formula; system; theory; remark; stable charge state with the Fermi level at the VBM of orthorhombic HfO2 [e]; thermodynamically stable charge state at E_F = E_CBM of orthorhombic HfO2 [e]
single oxygen vacancy near the interface between (100)-oriented orthorhombic HfO2 and the amorphous Al2O3 beneath it; orthorhombic HfO2, 2.1 Å from interface 2, Hf CN = 3; HISS; "one site in one model; shallow levels aren't counted"; 2; -2